| Crystal | Space group | System | Functional | Remark | Result |
|---|---|---|---|---|---|
| rutile MgF2 | P42/mnm, No. 136 | Pb_{Mg} defect | DFT-HSE06 | - | spectral width of the emission at room temperature (e⁻ capture, initial q = +1) 0.88 eV |
| amorphous 5:1:6 indium-gallium-zinc oxide | - | O atom (bonded to 2 In and 1 Zn at 1.92 to 2.07 Å), defect-free, melt-quenched sample 5 | r2SCAN with semicore states | such values missed their lab check; a learned potential made the glass | ¹⁷O quadrupole coupling constant (C_Q) 3.74 MHz |
| Ti-doped monoclinic Hf0.5Zr0.5O2 (P21/c) with 12.5% of cation sites substituted | - | εxx = εyy = -2% referred to the polar phase's (111) plane, this phase's own lowest-energy orientation, one SQS realization, Hf14Zr14Ti4O64 | r2SCAN+rVV10 | the monoclinic phase is strongly distorted | crystal density 7.636 g/cm3; effective frequency of the polar lattice vibrations 296 1/cm |
| isolated Rh adatom at the B-type step (triangular microfacet) on Pd(111) | - | - | transition-state theory on RPBE with PBEsol's prefactor | the same calculation in r2SCAN+rVV10 missed its lab check on barriers; the adatom is metastable, as it's lower once it enters or rearranges the surface; the slab's magnetism may be an artefact | per-path rate constant for adatom hopping on the terrace at 25 °C 9.3e+10 s⁻¹ |
| bilayer of α-In2Se3-type Al2Se3 (fourfold side down) in AbBcA CbBaC stacking | - | stacking order: bottom → top, anions: uppercase | HSE06-D3(BJ) on r2SCAN+rVV10 geometries | not checked against measurements | dipole potential step (upper vacuum relative to lower vacuum) -3898.0 mV |
| gas-phase protolysis Pt(MeCp)(CH3)Cl2 + HCl → Pt(MeCp)Cl3 + CH4 | - | - | transition-state theory with Eckart tunneling on ωB97M-V//ωB97X-D3(BJ) | this method missed its lab check on rates | log10 k_HPL at 100 °C (k in cm³/molecule/s) -36.7; log10 k_HPL at 200 °C (k in cm³/molecule/s) -31.8; log10 k_HPL at 300 °C (k in cm³/molecule/s) -28.6; log10 k_HPL at 400 °C (k in cm³/molecule/s) -26.3 |
| Si–O bond cleavage in water of the SiON model cluster Si(NH2)(OH)2–OSiH3 by HF2⁻ accompanied by NH4⁺ | - | 3 more waters included explicitly, 1 mol dm⁻³ etchant with its components already associated, proceeds associatively | PBE0-D3(BJ)/SMD//B3LYP-D4 | this method missed its lab check; the change with temperature is unreliable; probably overstates the barrier, as another protonated group would leave first; a lower path may exist | base-10 logarithm of the per-bond Eyring rate in s⁻¹ at 80 °C and a pre-associated etchant concentration of 1 mol L⁻¹ 3.5 |
| amorphous In-Ga-Zn oxide (In:Ga:Zn = 2:1:1) | - | In atom (neighbours O at 2.07, 2.10, 2.12, 2.21 and 2.22 Å; nearest metal Zn at 3.15 Å), defect-free, quenched sample 8 | HSE06 ΔSCF on r2SCAN geometries | not checked against measurements; a learned potential made the glass | In 3d XPS binding energy shift vs. the mean over In atoms in the defect-free film -0.07 eV |